Computed values

Compound	Space group	Theory	Remark	E_f [eV atom⁻¹]
Rb3NbCO8	Cm	r2SCAN meta-GGA	-	-1.90
AgAl5NiRh	P3m1, no. 156	SCAN	doubtful: it includes the strain energy of another functional's geometry	-0.55